Computed values

arsenic on the gallium site near the interface of Al2O3 on cation-terminated In0.5Ga0.5As(001), depth 0.6 Å into In0.5Ga0.5As from interface 1 (top cation-terminated In0.5Ga0.5As(001)/Al2O3 interface), bonded to 2 As and 2 O by HSE06 (remark: one site in one model; not converged with the cell's size; this method missed its lab check) → spacing of the (q/q−1) and (q+1/q) charge transition levels, U_eff = ε(q/q−1) − ε(q+1/q), at q = +1 -0.25 eV, spacing of the (q/q−1) and (q+1/q) charge transition levels, U_eff = ε(q/q−1) − ε(q+1/q), at q = 0 1.37 eV, spacing of the (q/q−1) and (q+1/q) charge transition levels, U_eff = ε(q/q−1) − ε(q+1/q), at q = -1 -0.02 eV
oxygen interstitial (O_i) in amorphous Ga-Zn oxide with Ga:Zn = 1:5, at a site where it rests at charge 0 as a peroxide ion, with O bonded to Ga at 1.93 Å, Zn at 2.03 Å, Zn at 2.18 Å, and O bonded to Zn at 2.07 Å, Ga at 2.25 Å by HSE06 (relaxed in HSE06) (remark: a learned potential made the glass; not checked against measurements, and a related check on crystals missed; one site in one model; includes a lasting rearrangement of the glass) → effective electron correlation energy (U) -0.19 eV
N_O centre near the interface of Al2O3-capped Al0.25Ga0.75N(0001), 2.9 Å into amorphous Al2O3 from interface 2 (N face, (000-1), of Al0.25Ga0.75N), site bonded to 3 Al by HSE06 (remark: one site in one model; its depth differs with its charge; this method missed its lab check) → spacing of the (q/q−1) and (q+1/q) charge transition levels, U_eff = ε(q/q−1) − ε(q+1/q), at q = 0 1.58 eV
near-interface N vacancy in Al2SiO5/GaN(0001), in GaN, 4.1 Å from interface 1 (GaN (0001), Ga face, against Al2SiO5), 4 Ga neighbours by TASK (remark: one site in one model; the same calculation in HSE06 missed its lab check) → spacing of the (q/q−1) and (q+1/q) charge transition levels, U_eff = ε(q/q−1) − ε(q+1/q), at q = +2 -0.14 eV, spacing of the (q/q−1) and (q+1/q) charge transition levels, U_eff = ε(q/q−1) − ε(q+1/q), at q = +1 2.69 eV, spacing of the (q/q−1) and (q+1/q) charge transition levels, U_eff = ε(q/q−1) − ε(q+1/q), at q = 0 0.11 eV
interstitial H near the interfaces of HfO2 on an interfacial SiO2 layer on Si(110), 1.2 Å into the Si from interface 1, the upper (110) face of Si against SiO2, bonded to 1 O at charge +1, bonded to 1 Si at charge -1 by HSE06 (remark: one site in one model; its depth differs with its charge; this method missed its lab check) → spacing of the (q/q−1) and (q+1/q) charge transition levels, U_eff = ε(q/q−1) − ε(q+1/q), at q = 0 -0.15 eV
N_O defect near the interface between amorphous HfO2 and the amorphous InGa3Zn2O8 beneath it, within a-HfO2, 5.5 Å beyond interface 1, first shell of 4 Hf by TASK (remark: one site in one model; includes a wider rearrangement of the stack; the same calculation in HSE06 missed its lab check) → spacing of the (q/q−1) and (q+1/q) charge transition levels, U_eff = ε(q/q−1) − ε(q+1/q), at q = +2 0.58 eV, spacing of the (q/q−1) and (q+1/q) charge transition levels, U_eff = ε(q/q−1) − ε(q+1/q), at q = +1 -0.70 eV, spacing of the (q/q−1) and (q+1/q) charge transition levels, U_eff = ε(q/q−1) − ε(q+1/q), at q = 0 0.20 eV
oxygen interstitial (O_i) in a-InGaZnO4 quenched at a rate of 270 K/ps, at a site where it rests at charge 0 as a peroxide ion, with O bonded to Zn at 2.01 Å, Zn at 2.05 Å, In at 2.34 Å, and O bonded to Zn at 2.06 Å, Ga at 2.14 Å by DD-PBE0 (remark: a learned potential made the glass; not checked against measurements, and a related check on crystals missed; a single hole may be bound too weakly; one site in one model; includes a lasting rearrangement of the glass; a lower form of another sort isn't counted) → effective electron correlation energy (U) -0.93 eV
a Ga vacancy near the interface of pseudomorphic Al0.5Ga0.5N on GaN(0001), 1.6 Å into the GaN from interface 2, the N face, (000-1), of GaN against Al0.5Ga0.5N, at a site bonded to 4 N by r²SCAN (remark: one site in one model; the defect moves or rebonds away from this site; not converged with the cell's size; a broken-symmetry spin state; the same calculation in HSE06 missed its lab check) → spacing of the (q/q−1) and (q+1/q) charge transition levels, U_eff = ε(q/q−1) − ε(q+1/q), at q = +2 -0.57 eV
near-interface Ga vacancy, Si3N4 on the polar faces of Al0.25Ga0.75N, 0.7 Å from interface 1 toward the Al0.25Ga0.75N bulk, metal-polar (0001) Al0.25Ga0.75N/Si3N4 boundary, bonds to 4 N by TASK (remark: one site in one model; the same calculation in HSE06 missed its lab check) → spacing of the (q/q−1) and (q+1/q) charge transition levels, U_eff = ε(q/q−1) − ε(q+1/q), at q = -1 0.68 eV, spacing of the (q/q−1) and (q+1/q) charge transition levels, U_eff = ε(q/q−1) − ε(q+1/q), at q = -2 0.54 eV
N on O's site near the interface of amorphous SiO2 on amorphous InGaZnO4, 6.5 Å into the amorphous InGaZnO4 from interface 1, at a site bonded to 1 Ga + 1 In + 1 Zn by HISS (remark: one site in one model; includes a wider rearrangement of the stack; a lower state of another sort isn't counted; not converged with the cell's size; an unsure charge correction; the same calculation in HSE06 missed its lab check) → spacing of the (q/q−1) and (q+1/q) charge transition levels, U_eff = ε(q/q−1) − ε(q+1/q), at q = +4 1.67 eV
oxygen vacancy near the SiO2/Si(110) interface, within a-SiO2, 2.6 Å beyond interface 2, first shell of 2 Si by HISS (remark: one site in one model; the carrier is trapped on other atoms nearby; its rebonding leaves an atom further out short of a bond; the same calculation in HSE06 missed its lab check) → spacing of the (q/q−1) and (q+1/q) charge transition levels, U_eff = ε(q/q−1) − ε(q+1/q), at q = +1 -1.09 eV
Si vacancy near the SiO2/Si0.75Ge0.25(110) interface (Si0.75Ge0.25 strained to Si), 8.7 Å from the interface 1 plane, in Si0.75Ge0.25, coordinated to 4 Si by HSE06 (remark: one site in one model; a nearby site is lower; a lower state of another sort isn't counted; not converged with the cell's size; this method missed its lab check) → spacing of the (q/q−1) and (q+1/q) charge transition levels, U_eff = ε(q/q−1) − ε(q+1/q), at q = +1 0.09 eV, spacing of the (q/q−1) and (q+1/q) charge transition levels, U_eff = ε(q/q−1) − ε(q+1/q), at q = 0 0.77 eV